DFT-r2SCAN gives a neutral Sr vacancy (site 1 of 3) in Sr3TiRuO7 in I4mm (48-atom cell, from the pure elements) (remark: doubtful) a ΔE$_{f}$ of 5.8 eV.
SOGGA gives a neutral C interstitial in AgGa7 in Fm-3m (32-atom cell, Ga-rich) (remark: doubtful: it includes the strain energy of another functional's geometry) a ΔE$_{f}$ of 2.5 eV.